Calculated properties

formula, symmetry, theory, result
CuInSeS, "I2_12_12_1, No. 24", r2SCAN, quadrupole coupling size (S) 11.0 MHz; highest NQR line (S) 5.72 MHz
TaW4Mo, "P2_1/m, No. 11", r2SCAN, quadrupole coupling size (Mo) 0.595 MHz; highest NQR line (Mo) 0.178 MHz
CaPt4Zn4, "P4_2/nmc, No. 137", r2SCAN, quadrupole coupling size (Zn) 24.9 MHz; highest NQR line (Zn) 6.94 MHz
NbAl, "P4/mmm, No. 123", r2SCAN, quadrupole coupling size (Al) 9.39 MHz; highest NQR line (Al) 2.82 MHz
Sc3ZrRu, "C2/m, No. 12", r2SCAN, quadrupole coupling size (Ru) 59.7 MHz; highest NQR line (Ru) 17.2 MHz
C24H28B2N16O2Sr, "P-1, No. 2", r2SCAN+rVV10, quadrupole coupling size (B) 0.058 MHz; highest NQR line (B) 0.031 MHz; field gradient Vzz (O) -11.5 ×10²¹ V/m²; field gradient's asymmetry (O) 0.86; quadrupole coupling size (O) 7.11 MHz; highest NQR line (O) 1.92 MHz
Fr2EuAgBr6, Fm-3m, r2SCAN+rVV10, quadrupole coupling size (Br) 117 MHz; highest NQR line (Br) 58.7 MHz
Pd2Zn, "I4/mmm, No. 139", r2SCAN, quadrupole coupling size (Zn) 2.56 MHz; highest NQR line (Zn) 0.767 MHz